Simulation summary

r2SCAN meta-GGA predicts that an O atom (bonded to 1 In, 1 Ga and 2 Zn; 2.98 Å from the defect) at an O vacancy holding one H (charge -1; as H on metal; the missing O was bonded to 1 In and 2 Zn; nearest metals Zn at 1.9 Å, In at 2.2 Å, Zn at 2.4 Å, Ga at 3.0 Å and Zn at 3.5 Å) in glassy InGaZnO₄ (remark: not checked against measurements; a learned potential made the glass; metals trap two of the electrons, and in HSE06 such forms are almost never as stable as charge +1; without the cell's charged background, about 0.2 eV higher per unit of positive charge; with the core hole its sign may differ) has an initial-state O 1s core-level binding energy shift relative to the O average in the defect-free film of -0.16 eV and a defect-induced initial-state shift in the O 1s binding energy of the same atom of 0.06 eV.

r²SCAN+rVV10 gives a Cl atom (in C2H6ClSi; bonded to Si) of reacted SiMe2Cl2 (split into C2H6ClSi (on Si) and Cl (on Si)) on bare Si(100), with buckled dimers (p(2×2)) (coverage 0.85 per nm²) (remark: other products may be lower) a d(Cl–Si) of 2.10 angstrom and a z − z(top heavy atom of the adsorbate-free surface) of 1.6 angstrom.

HSE06-D3(BJ)//r²SCAN+rVV10 predicts that the etch reaction AlF3(s) + Hhfac(g) → AlF2(hfac)(g) + HF(g) of AlF₃ bulk [R-3c] (remark: only r2SCAN+rVV10 has a lab check's verdict) has an overall ΔE per removed atom of 2.20 eV.

r²SCAN+rVV10 gives the reaction [C5H14NSi]* + HfCp2Cl2 → Cl* + [C5H14NSi]Hf(C5H5)2Cl* (HfCp2Cl2 = dichlorobis(cyclopentadienyl)hafnium) at a full inhibitor layer of (dimethylamino)trimethylsilane (bound by SiMe3(NMe2) → SiC5H14N* + ½ H2; 1.9 per nm²) on bare ruthenium(0001) (supercell area of 1.57 nm²) (remark: an unconfirmed saddle) a Bader atomic charge of the Ru atom taking part in the reaction, at the transition state of -0.06 e, a Bader atomic charge of the N atom taking part in the reaction, at the transition state of -1.44 e, a Bader atomic charge of the Hf atom taking part in the reaction, at the transition state of 2.24 e and a Bader atomic charge of the Cl atom taking part in the reaction, at the transition state of -0.69 e.

r²SCAN+rVV10 gives one Y adatom on unsupported graphene with a tri-vacancy (at the transition state for crossing the sheet) a distance from the sheet's mid-plane of 0.21 angstrom, an atoms-in-molecules (AIM) charge on Y of 1.91 e, a minimum Y–C distance of 2.17 angstrom and a sheet distortion energy (E_dist) of 2.40 eV.

HSE06 hybrid DFT predicts that a complex of an arsenic atom occupying a silicon lattice site and a germanium atom occupying a silicon lattice site (AsSi–GeSi) in quartz (SiO₂) [P3₂21] (0 charge state, S = 1/2, symmetry close to C1) (remark: this charge is never the stable one) has a total spin population on the As atoms of 0.36 electrons, a total spin population on the Ge atoms of 0.00 electrons, a total spin population on the O atoms of 0.63 electrons and a total spin population on the Si atoms of 0.01 electrons.

transition-state theory on r²SCAN+rVV10 predicts that the reaction Zr(NMe2)4 → Zr(NMe2)3* + NMe2* (Zr(NMe2)4 = tetrakis(dimethylamido)zirconium) at a full inhibitor layer of (dimethylamino)trimethylsilane (bound by SiMe3(NMe2) + H* → SiC3H9* + C2H7N; 3.0 per nm²) on hydroxylated monoclinic ZrO₂(1̄11) with 4.5 bridging OH nm⁻² (1.33 nm² surface unit cell, gas-phase pressure of 10 Pa) (remark: not checked against measurements; a higher saddle may lie on the way; from a constrained structure, not a true saddle; other bonds change too; with estimated vibrations) has a common logarithm of the net per-site reaction rate in s⁻¹ at 150 °C, competition from other reactions ignored of -41.4, a common logarithm of the net per-site reaction rate in s⁻¹ at 250 °C, competition from other reactions ignored of -35.1 and a common logarithm of the net per-site reaction rate in s⁻¹ at 350 °C, competition from other reactions ignored of -30.8.

LDA on r²SCAN+rVV10 geometries predicts that the 180° domain wall on (010) in polar orthorhombic (Pca21) HfO2 (with the tetragonal pattern kept and the polar layers shifted by half a cell, strained across the polar axis by 0% along a and +3% along b) (remark: not checked against measurements) has an EDW of 353 mJ/m² and a barrier for the whole wall to move one step, with oxygen staying in its cation tetrahedron of 89.6 mJ/m².